Calculations on a V_Co^{0} center (site 1 of 3) in Co5PdNi6 (Cmmm) (36-atom cell) with r²SCAN+rVV10 yield a density of states within about 0.4 eV of the Fermi level of 0.904 states/eV per atom, a spin polarisation near the Fermi level of -70.69 %, a net spin moment of the cell of 41.01 μB and a largest spin moment on one atom of 2.100 μB.
With AM05, we obtain for an O_i^{0} center in Ba2LaTaO6 (R-3) (30-atom cell) a theoretical widest gap near the Fermi level of 3.419 eV and a theoretical gap between filled and empty levels of 3.419 eV.